Calculated properties

Q: What does PET-MAD-S 1.6 (machine-learned potential) give for a boron-for-carbon substitution in hexagonal C2 Hf4 Sb1 Te1 in P-6m2 (substituted fraction x = 1/8)?
A: The substitution energy is 0.45 eV.

Task: estimate the r²SCAN+SOC result for an arsenic-for-vanadium substitution in D022 VAl3 (substituted fraction x = 1/9).
Answer: substitution energy 3.41 eV

Q: What does DFT (PBEsol) give for a tantalum-for-zinc substitution in ilmenite-type ZnGeO3 in R-3 (substituted fraction x = 1/8)?
A: The substitution energy is 0.61 eV.

Task: estimate the DFT (PBEsol) result for an antimony-for-iron substitution in CuAl2-type FeGe2 (substituted fraction x = 1/8).
Answer: substitution energy 3.33 eV

Q: What does DFT (PBEsol) give for an aluminum-for-mercury substitution (site 2 of 2) in orthorhombic CdHg3Zn4Te8 (cadmium mercury zinc telluride) in Pmm2 (substituted fraction x = 1/6)?
A: The substitution energy is 0.19 eV.

Task: estimate the hybrid DFT (HSE06) result for a sulfur-for-selenium substitution (site 4 of 6) in monoclinic MgCd3Zn2Se6 (magnesium cadmium zinc selenide) in Cm (substituted fraction x = 1/18) (remark: doubtful: it includes the strain energy of another functional's geometry).
Answer: substitution energy -0.12 eV

Task: estimate the MS-PBEl result for a tantalum-for-calcium substitution (4-fold site) in triclinic Ca-Pd compound Ca5Pd2 in P-1 (substituted fraction x = 1/20) (remark: doubtful: it includes the strain energy of another functional's geometry).
Answer: substitution energy 2.18 eV

Task: estimate the rVV10 result for a bismuth-for-tellurium substitution (site 4 of 4) in orthorhombic NbMo2ReTe8 (niobium molybdenum rhenium telluride) in Pmm2 (substituted fraction x = 1/32).
Answer: substitution energy 1.32 eV

Task: estimate the PET-OMat-S (machine-learned potential) result for a zinc-for-zirconium substitution in scheelite ZrGeO4 (substituted fraction x = 1/8).
Answer: substitution energy 10.37 eV

Q: What does vdW-DF3-opt1 give for an iodine-for-tellurium substitution in trigonal Ga3 In1 Se3 Te1 in P3m1 (substituted fraction x = 1/4) (remark: doubtful: it includes the strain energy of another functional's geometry)?
A: The substitution energy is 0.12 eV.

Task: estimate the GAM result for As substituting for Cu in CuBS2 in I-42d (1 in 10) (remark: doubtful: it includes the strain energy of another functional's geometry).
Answer: substitution energy 3.45 eV

Q: What does DFT (PBEsol) give for a lanthanum-for-yttrium substitution (next to 6 S) in monoclinic S3 Se2 Y6 in C2/m (substituted fraction x = 1/18)?
A: The substitution energy is -0.11 eV.